Computed values

When SrCaLa2Pt8 (#12) is calculated with SG4, the V/N is 22 Å³/atom.